Simulation summary

Compound & Space group & Functional & Mean atomic volume [Å³/atom] \\
\hline
MgAuZn2Se4 & I-42m & HSE & 24.5 \\